Computed values

| crystal | symmetry | method | result |
|---|---|---|---|
| tetragonal CuAuAl₄ | P4/mmm, no. 123 | DFT (r2SCAN) | Cu 3d projected DOS at the Fermi level (states/eV per Cu atom) 0.048; Au 5d projected DOS at the Fermi level (states/eV per Au atom) 0.049; Al 3p projected DOS at the Fermi level (states/eV per Al atom) 0.30 |
| orthorhombic Ti₃VMo₄ | Immm, no. 71 | DFT (r2SCAN) | Ti 3d projected DOS at the Fermi level (states/eV per Ti atom) 1.27; V 3d projected DOS at the Fermi level (states/eV per V atom) 1.65; Mo 4d projected DOS at the Fermi level (states/eV per Mo atom) 0.61 |
| tetragonal Ta₂Pd₉Te | P4/mmm, no. 123 | DFT (r2SCAN) | Ta 5d projected DOS at the Fermi level (states/eV per Ta atom) 0.33; Pd 4d projected DOS at the Fermi level (states/eV per Pd atom) 0.10; Te 5s projected DOS at the Fermi level (states/eV per Te atom) 0.061; Te 5p projected DOS at the Fermi level (states/eV per Te atom) 0.34 |
| Co3Ga2Ge2 | Immm | DFT (r2SCAN) | Co 3d projected DOS at the Fermi level (states/eV per Co atom) 0.59; Ga 4s projected DOS at the Fermi level (states/eV per Ga atom) 0.036; Ga 4p projected DOS at the Fermi level (states/eV per Ga atom) 0.14; Ge 4s projected DOS at the Fermi level (states/eV per Ge atom) 0.049; Ge 4p projected DOS at the Fermi level (states/eV per Ge atom) 0.16 |
| orthorhombic Sr₂SnGeTe₅ | Cmc2₁, no. 36 | r2SCAN+rVV10 | Sr 4d projected DOS at the Fermi level (states/eV per Sr atom) 0.029; Sn 5s projected DOS at the Fermi level (states/eV per Sn atom) 0.17; Sn 5p projected DOS at the Fermi level (states/eV per Sn atom) 0.042; Ge 4s projected DOS at the Fermi level (states/eV per Ge atom) 0.036; Ge 4p projected DOS at the Fermi level (states/eV per Ge atom) 0.056; Te 5s projected DOS at the Fermi level (states/eV per Te atom) 0.004 |
| orthorhombic Sc₆GaS₄ | Cmcm, no. 63 | DFT (r2SCAN) | Sc 3d projected DOS at the Fermi level (states/eV per Sc atom) 0.81; Ga 4s projected DOS at the Fermi level (states/eV per Ga atom) 0.015; Ga 4p projected DOS at the Fermi level (states/eV per Ga atom) 0.20; S 3p projected DOS at the Fermi level (states/eV per S atom) 0.043 |
| rhombohedral Cu₂Cr₃SnS₈ | R-3m, no. 166 | DFT (r2SCAN) | Cu 3d projected DOS at the Fermi level (states/eV per Cu atom) 0.70; Cr 3d projected DOS at the Fermi level (states/eV per Cr atom) 0.22; Sn 5s projected DOS at the Fermi level (states/eV per Sn atom) 0.008; Sn 5p projected DOS at the Fermi level (states/eV per Sn atom) 0.023; S 3p projected DOS at the Fermi level (states/eV per S atom) 0.39 |
| orthorhombic DyAsSe | Pnma, no. 62 | DFT (r2SCAN) | Dy 5d projected DOS at the Fermi level (states/eV per Dy atom) 0.001; As 4s projected DOS at the Fermi level (states/eV per As atom) 0.002; As 4p projected DOS at the Fermi level (states/eV per As atom) 0.009; Se 4p projected DOS at the Fermi level (states/eV per Se atom) 0.001 |
| monoclinic La₈CoNi₂Ru | P2/m, no. 10 | DFT (r2SCAN) | La 5d projected DOS at the Fermi level (states/eV per La atom) 0.83; La 4f projected DOS at the Fermi level (states/eV per La atom) 0.074; Co 3d projected DOS at the Fermi level (states/eV per Co atom) 0.24; Ni 3d projected DOS at the Fermi level (states/eV per Ni atom) 0.17; Ru 4d projected DOS at the Fermi level (states/eV per Ru atom) 0.16 |
| Y2Fe17C2 | C2/m | DFT (r2SCAN) | Y 4d projected DOS at the Fermi level (states/eV per Y atom) 0.43; Fe 3d projected DOS at the Fermi level (states/eV per Fe atom) 0.37; C 2p projected DOS at the Fermi level (states/eV per C atom) 0.58 |
| G-phase Sc₆Co₁₆Si₇ | - | DFT (r2SCAN) | Sc 3d projected DOS at the Fermi level (states/eV per Sc atom) 0.56; Co 3d projected DOS at the Fermi level (states/eV per Co atom) 0.71; Si 3p projected DOS at the Fermi level (states/eV per Si atom) 0.29 |
| tetragonal Mg₄NiPt₁₅ | P4/mmm, no. 123 | DFT (r2SCAN) | Ni 3d projected DOS at the Fermi level (states/eV per Ni atom) 2.03; Pt 5d projected DOS at the Fermi level (states/eV per Pt atom) 0.87 |
| cubic TiCoIrZn | F-43m, no. 216 | DFT (r2SCAN) | Ti 3d projected DOS at the Fermi level (states/eV per Ti atom) 0.30; Co 3d projected DOS at the Fermi level (states/eV per Co atom) 0.30; Ir 5d projected DOS at the Fermi level (states/eV per Ir atom) 0.19; Zn 3d projected DOS at the Fermi level (states/eV per Zn atom) 0.009 |
| orthorhombic MnRu₃Al₂ | Cmmm, no. 65 | DFT (r2SCAN) | Mn 3d projected DOS at the Fermi level (states/eV per Mn atom) 0.30; Ru 4d projected DOS at the Fermi level (states/eV per Ru atom) 0.73; Al 3p projected DOS at the Fermi level (states/eV per Al atom) 0.14 |
| trigonal Ta₃Fe₈In | P3m1, no. 156 | DFT (r2SCAN) | Ta 5d projected DOS at the Fermi level (states/eV per Ta atom) 0.82; Fe 3d projected DOS at the Fermi level (states/eV per Fe atom) 0.55; In 5s projected DOS at the Fermi level (states/eV per In atom) 0.015; In 5p projected DOS at the Fermi level (states/eV per In atom) 0.22 |
| tetragonal SrCaGa₂N₂ | P4mm, no. 99 | DFT (r2SCAN) | Sr 4d projected DOS at the Fermi level (states/eV per Sr atom) 0.067; Ca 3d projected DOS at the Fermi level (states/eV per Ca atom) 0.062; Ga 4s projected DOS at the Fermi level (states/eV per Ga atom) 0.048; Ga 4p projected DOS at the Fermi level (states/eV per Ga atom) 0.17; N 2p projected DOS at the Fermi level (states/eV per N atom) 0.18 |
| V2CoPt6 | Fmmm | DFT (r2SCAN) | V 3d projected DOS at the Fermi level (states/eV per V atom) 1.09; Co 3d projected DOS at the Fermi level (states/eV per Co atom) 0.82; Pt 5d projected DOS at the Fermi level (states/eV per Pt atom) 0.37 |
| tetragonal ScTi₂Pd₉ | P4/mmm, no. 123 | DFT (r2SCAN) | Sc 3d projected DOS at the Fermi level (states/eV per Sc atom) 0.13; Ti 3d projected DOS at the Fermi level (states/eV per Ti atom) 0.30; Pd 4d projected DOS at the Fermi level (states/eV per Pd atom) 0.057 |
| Ca2NiPt3Ga4 | P-4m2 | DFT (r2SCAN) | Ca 3d projected DOS at the Fermi level (states/eV per Ca atom) 0.37; Ni 3d projected DOS at the Fermi level (states/eV per Ni atom) 0.47; Pt 5d projected DOS at the Fermi level (states/eV per Pt atom) 0.25; Ga 4s projected DOS at the Fermi level (states/eV per Ga atom) 0.063; Ga 4p projected DOS at the Fermi level (states/eV per Ga atom) 0.46 |
| tetragonal TaCo₅Ga₄ | P4/mmm, no. 123 | DFT (r2SCAN) | Ta 5d projected DOS at the Fermi level (states/eV per Ta atom) 0.51; Co 3d projected DOS at the Fermi level (states/eV per Co atom) 0.40; Ga 4s projected DOS at the Fermi level (states/eV per Ga atom) 0.012; Ga 4p projected DOS at the Fermi level (states/eV per Ga atom) 0.11 |
| tetragonal CaPd₅Sn | P4/mmm, no. 123 | DFT (r2SCAN) | Ca 3d projected DOS at the Fermi level (states/eV per Ca atom) 0.25; Pd 4d projected DOS at the Fermi level (states/eV per Pd atom) 0.13; Sn 5s projected DOS at the Fermi level (states/eV per Sn atom) 0.095; Sn 5p projected DOS at the Fermi level (states/eV per Sn atom) 0.37 |
| tetragonal YRh₅In₄ | P4/mmm, no. 123 | DFT (r2SCAN) | Y 4d projected DOS at the Fermi level (states/eV per Y atom) 0.33; Rh 4d projected DOS at the Fermi level (states/eV per Rh atom) 0.74; In 5s projected DOS at the Fermi level (states/eV per In atom) 0.024; In 5p projected DOS at the Fermi level (states/eV per In atom) 0.25 |
| NiSbF | Pmmn | DFT (r2SCAN) | Ni 3d projected DOS at the Fermi level (states/eV per Ni atom) 0.67; Sb 5s projected DOS at the Fermi level (states/eV per Sb atom) 0.062; Sb 5p projected DOS at the Fermi level (states/eV per Sb atom) 0.29; F 2p projected DOS at the Fermi level (states/eV per F atom) 0.060 |
| La2YSnC | P4/mmm | DFT (r2SCAN) | La 5d projected DOS at the Fermi level (states/eV per La atom) 0.68; La 4f projected DOS at the Fermi level (states/eV per La atom) 0.072; Y 4d projected DOS at the Fermi level (states/eV per Y atom) 0.65; Sn 5s projected DOS at the Fermi level (states/eV per Sn atom) 0.012; Sn 5p projected DOS at the Fermi level (states/eV per Sn atom) 0.086; C 2p projected DOS at the Fermi level (states/eV per C atom) 0.11 |